First-principles data

| Formula | Case | Theory | Remark | Excess specific resistance relative to the clean boundary [fΩ m²] | Specific resistance [fΩ m²] | Average probability of electron reflection [%] | Areal Landauer conductance [×10¹⁵ S/m²] |
|---|---|---|---|---|---|---|---|
| O at the Σ3 (112)[1-10] symmetric tilt grain boundary (coherent twin) in bcc W | interstitial, 1.36 solute atoms per nm² | r2SCAN + Landauer transport | this method missed its lab check on pure metals' clean boundaries; the functionals differ widely on the added resistance; may not be converged | 0.104 | 1.10 | 48.0 | 0.4364 |
| Si at the Σ11 (332)[1-10] symmetric tilt grain boundary in fcc Cu | substituting for Cu, 3.34 solute atoms per nm² | LAK + Landauer transport | the same calculation in r2SCAN missed its lab check on pure metals' clean boundaries; may not be converged | 0.103 | 0.290 | 24.5 | 0.8461 |
| B impurity in a Σ5(001) twist boundary of FCC Ir | at interstitial sites, 2.71 atoms nm⁻² of solute | PBEsol + Landauer transport | the same calculation in r2SCAN missed its lab check on pure metals' clean boundaries; may not be converged | 0.028 | 0.629 | 56.2 | 0.8936 |